Computed values

MgZnO2 (Cm, no. 8) (uniaxial strain ε = +0.75% along [100]) was studied in rigid-ion Morse (force field), where its total energy per atom referenced to zero strain equals 0.181 meV per atom and its σ (uniaxial, tension positive) equals 0.624 GPa.
Within DFT-PBEsol, InGa3O6 (R3, no. 146) (-2.4% biaxial strain in (0001), no Poisson relaxation) is found to have a total energy per atom referenced to zero strain of 21.41 meV per atom and an average in-plane stress (σxx + σyy)/2 (tensile > 0) of -13.91 GPa.
tetragonal perovskite barium metatitanate (ε_biax = -1.5% in the (100) plane) was studied in PET-MAD-S 1.6 (machine-learned potential), where its total energy per atom referenced to zero strain equals 4.299 meV per atom and its average in-plane stress (σxx + σyy)/2 (tensile > 0) equals -3.726 GPa.
Zn2GeSiN4 (P21, no. 4) (ε_biax = +4.5% in the (100) plane) was studied in DFT-PBE, where its total energy per atom referenced to zero strain equals 47.98 meV per atom and its average in-plane stress (σxx + σyy)/2 (tensile > 0) equals 14.50 GPa.
Within MACE-MPA-0+D3(BJ) (machine-learned potential), HfZrO4 (hafnium zirconate) (P-4m2, no. 115) (under uniaxial strain of -3% in the [001] direction, other dimensions fixed) is found to have a total energy per atom referenced to zero strain of 10.63 meV per atom and a σ (uniaxial, tension positive) of -10.49 GPa.
CoNiB2 (Amm2, no. 38) (ε_biax = +3% in the (001) plane) was studied in PET-MAD-S 1.6 (machine-learned potential), where its total energy per atom referenced to zero strain equals 17.58 meV per atom and its average in-plane stress (σxx + σyy)/2 (tensile > 0) equals 11.69 GPa.
Within DFT-PBE, β-Ga2O3 (C2/m) (+3% uniaxial strain along [010], other dimensions held) is found to have a total energy per atom referenced to zero strain of 8.578 meV per atom and a σ (uniaxial, tension positive) of 8.502 GPa.
HfZr3Se8 (P-3m1) (+1.6% biaxial strain in the (0001) plane) was studied in optB88-vdW, where its total energy per atom referenced to zero strain equals 5.398 meV per atom and its average in-plane stress (σxx + σyy)/2 (tensile > 0) equals 2.045 GPa.
Within DFT-PBE, BaPbZr2O6 (Pmm2) (-1.2% uniaxial strain along [100]) is found to have a total energy per atom referenced to zero strain of 1.444 meV per atom and a σ (uniaxial, tension positive) of -2.500 GPa.
A sheet of Sb2Te2Se (+4% biaxial strain in its plane) was studied in PET-OMAD-S (machine-learned potential), where its total energy per atom referenced to zero strain equals 10.50 meV per atom and its average in-plane stress (tensile positive) equals 0.866 N/m.
Within MACE-MPA-0 (machine-learned potential), ScNbO4 (scandium orthoniobate) (Cmmm, no. 65) (uniaxial strain ε = +0.75% along [100]) is found to have a total energy per atom referenced to zero strain of 0.833 meV per atom and a σ (uniaxial, tension positive) of 2.891 GPa.
In2GaAlO6 (P-6m2, no. 187) (uniaxial strain ε = +2% along [0001]) was studied in MACE-MPA-0 (machine-learned potential), where its total energy per atom referenced to zero strain equals 2.956 meV per atom and its σ (uniaxial, tension positive) equals 4.054 GPa.